Calculated properties

According to rMS-RPBEl, a tetragonal ScFeSi(100) slab (P4/nmm, #129) (t_film = 11.7 Å) has a magnetic moment per atom of 0.2 Bohr magnetons per atom.